First-principles data

DFT-PBEsol predicts that a neutral Ni-on-Ga antisite in Ni9Ga2As (P4/mmm) (48-atom cell) has an average DOS within approximately ±0.4 eV of the Fermi level of 0.979 states/eV per atom, a spin polarisation of the electronic states near the Fermi level of -20.86 %, a total magnetization of the cell of 6.718 Bohr magnetons and a largest single-site spin moment (m_max) of 0.758 Bohr magnetons.
mBEEF predicts that MgRh2Zn3 (P21/m) has an average DOS within approximately ±0.4 eV of the Fermi level of 0.374 states/eV per atom.
r2SCAN+SOC predicts that the (100) facet of Zn2InAl2 (I4/mmm) (7.9 Å slab) has a surface energy of 0.90 J/m².
r2SCAN+rVV10 gives WHfS4 (C2/m) a mean S–neighbor distance (3 nearest neighbors) of 2.477 Å.
DFT-PBEsol gives a neutral indium vacancy (V_In) in PtPd2In (P4/mmm) (32-site supercell, all Δμ = 0 relative to the elemental phases) a formation energy E_f of 3.53 eV.
DFT (LDA) predicts that a lead-for-iridium substitution (Pb_Ir) in IrCuAl2 (Cmme) (substitution level 1/8) (remark: doubtful: it includes the strain energy of another functional's geometry) has a substitutional energy of 6.76 eV.
DFT (r2SCAN) gives Sr2CdAl7 (P-4m2) an average DOS within approximately ±0.4 eV of the Fermi level of 0.215 states/eV per atom.
Measurements on undoped MgGeP2 (sphalerite, F-43m) find a band gap of 2.0 eV. DFT-PBEsol gives a sodium-for-magnesium substitution (Na_Mg) in chalcopyrite MgGeP2 (substitution level 1/8) a computed largest eigenvalue gap in the neighborhood of the Fermi level of 1.181 eV and a computed occupied-unoccupied gap of 0.000 eV.
HSEsol gives the (10-10) facet of SrMgAl4 (P6/mmm) (12.0 Å slab) (remark: doubtful: it includes the strain energy of another functional's geometry) a surface energy of 1.08 J/m².
hybrid DFT (HSE06) gives the (110) facet of YNiF5 (C2/c) (10.1 Å slab) (remark: not the ground state) an ionization potential of 9.50 eV.
DFT (r2SCAN) gives Ge substituting for Ga in Ca2IrGaO6 (C2/m) (1 in 4) a substitutional energy of 0.26 eV.
DFT (r2SCAN) gives the (10-10) facet of LaAg3Zn2 (P63/mmc) (11.8 Å slab) an E_vac − EF of 3.89 eV.
DFT (r2SCAN) predicts that P substituting for S in PdPt3S4 (P42/m) (1 in 16) (remark: doubtful: the moment doesn't fit the electron count, so bands are partly filled on this k-mesh) has a total magnetization of the cell of 0.560 Bohr magnetons and a largest single-site spin moment (m_max) of 0.096 Bohr magnetons.
vdW-DF3-opt1 gives Mg2In4AlZnSn4 (I222) (remark: doubtful: it includes the strain energy of another functional's geometry) a ΔEf of -0.01 eV/atom.
hybrid DFT (HSE06) predicts that the (001) facet of Au5Zn2Al2 (C2/m) (5.2 Å slab) (remark: doubtful) has an E_vac − EF of 4.59 eV.
DFT-PBEsol predicts that CsRbAgSb (P21/m) has a computed largest eigenvalue gap in the neighborhood of the Fermi level of 1.109 eV and a computed occupied-unoccupied gap of 1.109 eV.
PET-MAD-S 1.6 (machine-learned potential) predicts that a platinum-for-palladium substitution (Pt_Pd) (next to 8 Pd and 4 W) in WPd7 (I4/mmm) (substitution level 1/28) has a substitutional energy of -0.34 eV.
HISS predicts that the (10-10) facet of Fe7GaAl4 (P-3m1) (7.0 Å slab) (remark: doubtful: the cells may differ in a second way, such as a distortion that only some of them made, so their differences needn't come from the stated change) has a magnetic moment of 1.61 Bohr magnetons per atom.
In the lab, ZnTiO3 (R3c) shows a = 5.095, c = 13.718 Å (LiNbO3 type). hybrid DFT (HSE06) predicts that LiNbO3-type ZnTiO3 (R3c) has a unit-cell edge length a of 5.081 Å and a cell length c of 13.73 Å.
hybrid DFT (HSE06) gives the (110) surface of Sr2HgGe (Fm-3m) (5.5 Å film) a computed electronic band gap of 0.20 eV.
rSCAN predicts that AgSn4Sb5 (I4/mmm) has an average DOS within approximately ±0.4 eV of the Fermi level of 0.473 states/eV per atom.
DFT (r2SCAN) predicts that Cu4Al7NiO16 (C2221) (intermediate defect pair) (remark: doubtful) has a minimum Ni–Ni separation of 4.849 Å.
vdW-DF2 predicts that Hg substituting for Al (next to 2 Al and 6 Cu) in Ca2Cu7Al3 (P2/m) (1 in 6) has an average DOS within approximately ±0.4 eV of the Fermi level of 0.437 states/eV per atom.
PET-OMat-S (machine-learned potential) gives a silver-for-rhodium substitution (Ag_Rh) in TaNbMoRh (F-43m) (substitution level 1/8) a substitutional energy of 1.93 eV.